Computed values

SrCa2As2 (P-3m1) (-2.4% biaxial strain in the (0001) plane) was studied in r²SCAN+D3(BJ)-ATM, where its elastic strain energy equals 8.912 meV per atom and its mean biaxial stress (tension positive) equals -2.033 GPa.
Within WC, β-cristobalite-type GeO2 (I-42d) (under biaxial strain of +3% in the (001) plane, other dimensions fixed) is found to have an elastic strain energy of 3.524 meV per atom and a mean biaxial stress (tension positive) of 1.591 GPa.
Within PET-OMAD-S (machine-learned potential), Ir4NiSi2 (R-3m) (+3% biaxial strain in the (0001) plane) is found to have an elastic strain energy of 31.93 meV per atom and a mean biaxial stress (tension positive) of 12.30 GPa.
cubic HfRuIrAl (F-43m) (+2% [111] uniaxial strain) was studied in DFT (LDA), where its elastic strain energy equals 5.509 meV per atom and its uniaxial stress (+ tensile, − compressive) equals 5.979 GPa.
Within CHGNet 0.3.0 (machine-learned potential), orthorhombic KLiCu2Br4 (I222) (+0.5% [010] uniaxial strain) is found to have an elastic strain energy of 0.024 meV per atom and a uniaxial stress (+ tensile, − compressive) of 0.056 GPa.
rhombohedral GaAlNP (R3m) ((0001) biaxial strain, ε = -0.5%) was studied in BLYP+D3(BJ), where its elastic strain energy equals 0.554 meV per atom and its mean biaxial stress (tension positive) equals -1.077 GPa.
Within Stillinger-Weber (force field), triclinic Cd2Zn4SeS5 (P1) (+1% [001] uniaxial strain) is found to have an elastic strain energy of 0.594 meV per atom and a uniaxial stress (+ tensile, − compressive) of 0.874 GPa.
Within DFT (LDA), monoclinic SiO2 (C2) ((010) biaxial strain, ε = -2.4%) is found to have an elastic strain energy of 4.306 meV per atom and a mean biaxial stress (tension positive) of -2.293 GPa.
Within DFT (LDA), tetragonal PbF4 (I4/mmm) ((001) biaxial strain, ε = +0.5%) is found to have an elastic strain energy of 0.538 meV per atom and a mean biaxial stress (tension positive) of 1.292 GPa.
monoclinic HfMoSn2S8 (C2/m) ((010) biaxial strain, ε = -0.75%) was studied in PET-OMat-S (machine-learned potential), where its elastic strain energy equals 0.618 meV per atom and its mean biaxial stress (tension positive) equals -0.571 GPa.
corundum V2O3 (R-3c) ((10-10) biaxial strain, ε = -2%) was studied in DFT (r2SCAN) (remark: doubtful), where its elastic strain energy equals 2.876 meV per atom and its mean biaxial stress (tension positive) equals -4.095 GPa.
hexagonal MgZnO2 (P-6m2) (+2.4% uniaxial deformation along [1-100], cell otherwise fixed) was studied in rigid-ion Morse (force field), where its elastic strain energy equals 3.607 meV per atom and its uniaxial stress (+ tensile, − compressive) equals 4.293 GPa.
HfW2O8 (P-3m1) (+1.6% biaxial strain in the (0001) plane) was studied in rVV10 (remark: doubtful: it relaxed to a cell whose proportions differ from the given one's by over 8%), where its elastic strain energy equals 1.975 meV per atom and its mean biaxial stress (tension positive) equals 1.163 GPa.
Within rigid-ion Morse (force field), monoclinic Ca2Ti2SnSiO10 (C2) ((010) biaxial strain, ε = +0.75%) is found to have an elastic strain energy of 0.756 meV per atom and a mean biaxial stress (tension positive) of 1.258 GPa.
Within PET-MAD-S 1.6+D3(BJ) (machine-learned potential), trigonal InGaSTe (P-3m1) (under biaxial strain of -1.5% in the (0001) plane, other dimensions fixed) is found to have an elastic strain energy of 3.516 meV per atom and a mean biaxial stress (tension positive) of -1.390 GPa.
zinc-blende CdSe (F-43m) (+3% [111] uniaxial strain) was studied in DFT (r2SCAN), where its elastic strain energy equals 4.610 meV per atom and its uniaxial stress (+ tensile, − compressive) equals 1.841 GPa.
Within optB88-vdW, orthorhombic SiCN2 (Pmn21) ((001) biaxial strain, ε = +1%) is found to have an elastic strain energy of 2.930 meV per atom and a mean biaxial stress (tension positive) of 4.641 GPa.
rhombohedral Pb3Sn2Se4Te (R3m) (shear strain of +2.25% between the [0001] and [1-100] directions) was studied in DFT (PBEsol), where its elastic strain energy equals 2.217 meV per atom and its shear stress equals 1.116 GPa.
Within r²SCAN+SOC, HgMoO4 (C2/c) (+2.4% biaxial strain in the (100) plane, other dimensions held) is found to have an elastic strain energy of 6.640 meV per atom and a mean biaxial stress (tension positive) of 3.013 GPa.
Within WC, tetragonal CaAl2Te4 (P4/nbm) ((001) biaxial strain, ε = -0.5%) is found to have an elastic strain energy of 0.375 meV per atom and a mean biaxial stress (tension positive) of -0.313 GPa.
cubic C (Fd-3m) ((110) biaxial strain, ε = -2.4%) was studied in MS0, where its elastic strain energy equals 28.58 meV per atom and its mean biaxial stress (tension positive) equals -34.69 GPa.
Within DFT (r2SCAN), ZnO2 (Pa-3) (+0.5% biaxial strain in the (110) plane) is found to have an elastic strain energy of 0.410 meV per atom and a mean biaxial stress (tension positive) of 1.358 GPa.
2H-MoTe2 (shear strain of +3.6% between the [11-20] and [0001] directions) was studied in rVV10, where its elastic strain energy equals 1.700 meV per atom and its shear stress equals 0.548 GPa.
ZrSe3 (P21/m) (+3% biaxial strain in the (001) plane) was studied in rVV10, where its elastic strain energy equals 14.81 meV per atom and its mean biaxial stress (tension positive) equals 3.026 GPa.